First-principles data

When CO adsorbed on hydroxylated α-Al2O3(1-102), with 4.1 terminal OH and 4.1 bridging OH per nm² (coverage 0.82 per nm², intact) is calculated with r2SCAN+rVV10, the shortest bond from adsorbate C to surface Al is 2.18 Å and the largest change in C-O bond length on adsorption is -0.003 Å. When diffusion of P-site S via P vacancies in zinc-blende InP (space group F$\bar{4}$3m) (path: the lowest for long-range travel, charge +2) is calculated with r2SCAN meta-GGA (remark: the pair may not be bound; this method missed its lab check), the migration barrier at a hydrostatic volume change of -1.5% is 2.340 eV, the migration barrier at a hydrostatic volume change of +1.5% is 2.242 eV, the migration barrier at -2% biaxial strain in the (001) plane in the most favourable orientation is 2.060 eV, the migration barrier at +2% biaxial strain in the (001) plane in the most favourable orientation is 2.072 eV, the migration barrier at -1% strain under uniaxial stress along [110] in the most favourable orientation is 2.273 eV and the migration barrier at +1% strain under uniaxial stress along [110] in the most favourable orientation is 2.216 eV. When the reaction GeH2(g) + Cl* → GeH2Cl* (insertion in a surface bond) at a surface Si atom on Cl-terminated Si(111) (in-plane supercell area of 1.15 nm²) is calculated with HSE06-D3(BJ)//r2SCAN+rVV10 (remark: its k-points omit Γ, so the gap may be too wide), the calculated gap of the thin slab with its surface states (before the step) is 1.62 eV, the highest occupied level of the slab (before the step, relative to vacuum) is -6.28 eV, the lowest unoccupied level of the slab (before the step, relative to vacuum) is -4.66 eV and the calculated gap of the thin slab with its surface states (with the products adsorbed) is 1.63 eV. When an O atom (neighbours Zn at 2.04 Å (which has 4 O), In at 2.11 Å (5 O), In at 2.18 Å (6 O)) in amorphous indium-zinc oxide (2:1 In:Zn) (quenched sample no. 4, free of defects, convolved with a 1 eV broadening function, energies calibrated on the observed peak of ZnO) is calculated with r2SCAN with half a core hole (remark: such values missed their lab check; a learned potential made the glass), the onset of the O K-edge absorption (where the cross-section reaches 0.25 Mb) is 530.78 eV, the centroid of the O K-edge absorption (over 528 to 548 eV) is 538.23 eV, the peak energy of the O K-edge absorption (1st of 4 peaks) is 533.1 eV, the peak energy of the O K-edge absorption (2nd of 4 peaks) is 536.1 eV, the peak energy of the O K-edge absorption (3rd of 4 peaks) is 538.8 eV and the peak energy of the O K-edge absorption (4th of 4 peaks) is 543.5 eV. We ran ωB97M-V//ωB97X-D3(BJ) on the gas-phase ligand exchange SnH2Cl2 + SiH4 → SnH3Cl + SiH3Cl (remark: not checked against measurements) and found that its reaction enthalpy at 298 K is -4.3 kJ/mol, its Gibbs energy of reaction at 100 °C and 1 bar is -7.5 kJ/mol, its Gibbs energy of reaction at 200 °C and 1 bar is -8.5 kJ/mol, its Gibbs energy of reaction at 300 °C and 1 bar is -9.5 kJ/mol and its Gibbs energy of reaction at 400 °C and 1 bar is -10.5 kJ/mol. We ran RPBE//r2SCAN+rVV10 on the etch step NF3(g) → 2 F (each on 1 W) + NF (on 1 W) (NF3 breaking its N-F bond) on bare tetragonal W2N(001), of the β-Mo2N type (surface area of 1.46 nm² per cell) (remark: not checked against measurements; its electronic state is in doubt; the surface is metastable, as it has a lower form) and found that its reaction energy (from the separated reactants to the product) is -7.14 eV. When C on Si's site near Si on Hf's site in Hf2Si (space group I4/mcm) is calculated with GGA-PBEsol (remark: not checked against measurements), the formation energy relative to that of C's most stable site (extreme Hf-rich limit, where a native defect costs no energy) is 5.71 eV, the formation energy relative to that of C's most stable site (extreme Si-rich limit, where a native defect costs no energy) is 1.77 eV and the formation energy relative to that of C's most stable site (chemical potentials midway between their two extremes) is 2.78 eV. When an O atom (bonded to 3 Ga at 1.90 to 1.95 Å) in a-Ga$_{2}$O$_{3}$ (undefected host, quenched structure no. 8) is calculated with HSE06 on r2SCAN geometries (remark: such values missed their lab check; a learned potential made the glass), the quadrupole coupling C_Q of ¹⁷O is 6.27 MHz. We ran B3LYP-D4/C-PCM on the third intermediate in the aqueous cleavage of the Si-Si bond of Si(NH2)3-SiH3 (a cluster model of silicon-rich nitride) by HF2⁻ (3 further explicit waters, etchant at 1 mol/L, associative path; at this point: with the bond broken and a new group on the center) and found that its Si-Si distance (bond to the leaving group) is 5.142 Å. We ran DLPNO-CCSD(T)/CBS//B3LYP-D4 plus ωB97M-V/SMD solvation with no outer waters on the ligand exchange [Hf(OH)$_{4}$(H$_{2}$O)$_{2}$] + C$_{4}$H$_{6}$O$_{4}$ → [Hf(C$_{4}$H$_{4}$O$_{4}$)(OH)$_{2}$(H$_{2}$O)$_{2}$] + 2 H$_{2}$O in water (ligand, in any protonation state: succinate) (remark: not checked against measurements, and ωB97M-V/SMD's mean absolute error on binding constants is 9.3 log units) and found that its log10 of the equilibrium constant at 25 °C is 7.9. We ran PBEsol on HSE06 geometries on C on O's site next to Hf on Zr's site in monoclinic ZrO2 (space group P21/c) (charge +1, spin 1/2, on the O site with 3 Zr at a mean 2.09 Å, about C1 symmetry, nucleus: Zr with 7 O at 2.04 to 2.29 Å, 3.15 Å from the atom with the most spin) (remark: the isotropic part lacks core polarization) and found that its axial ⁹¹Zr hyperfine coupling b (A∥ = a + 2b) is -2.45 MHz. When the reaction O-H* + B(NMe2)3 → O-B(NMe2)2* + HNMe2 (first ligand exchange) on hydroxylated α-cristobalite SiO$_{2}$(101) (single silanols, 4.9 OH/nm²) (in-plane supercell area of 1.63 nm²) is calculated with RPBE//r2SCAN+rVV10 (remark: r2SCAN+rVV10 missed its lab check on barriers; a lower path may exist), the activation barrier (from the adsorbed state) is 0.72 eV, the transition-state energy (relative to the separated reactants) is 1.09 eV, the reverse barrier (from the adsorbed products) is 0.30 eV and the overall barrier (largest rise from any state to a later one, desorption included) is 1.09 eV. We ran ωB97X-D3(BJ) on gaseous Ir(OOH)Cl2 (remark: a ground state's spin is unsure) and found that its dipole moment is 3.68 D. When Zn incorporated on the Si sublattice in zinc-blende SiC (total magnetic moment 2 μB for q = 0 and 1 μB for q = -1) is calculated with DD-r2SCAN (remark: the carrier changes its orbital on the way; such barriers missed their lab check, and real ones can be far lower), the Marcus capture barrier (electron capture at charge 0) is 1.32 eV and the Marcus capture barrier (hole capture at charge -1) is 0.29 eV. When the band of the Si-N stretch of NH2 bonded to Hf and Si (one mode per cell) at the reacting site before the step N-Hf(NH2)(NEtMe)2* + NH3 → N-Hf(NH2)2(NEtMe)* + HNEtMe (earlier: Hf(NEtMe)4 binds at N-H and loses NEtMe as HNEtMe, then NH3 replaces the grafted group's NEtMe with NH2, releasing HNEtMe) on (0001)-oriented β-Si$_{3}$N$_{4}$ with 6.0 NH$_{2}$ and 6.0 NH surface species per nm² (in-plane cell area of 1.5 nm²) is calculated with r2SCAN+rVV10 (remark: not checked against measurements), the infrared intensity (per cell, field normal to the surface) is 45 km/mol. We ran r2SCAN meta-GGA on an O atom (bonded to 2 Ga and 1 Zn at 1.83 to 1.98 Å) in non-crystalline In–Ga–Zn oxide with [In]:[Ga]:[Zn] = 1:4:1 (undefected host, quenched structure no. 6) (remark: such values missed their lab check; a learned potential made the glass) and found that its quadrupole coupling C_Q of ¹⁷O is 5.92 MHz and its field-gradient asymmetry η is 0.45.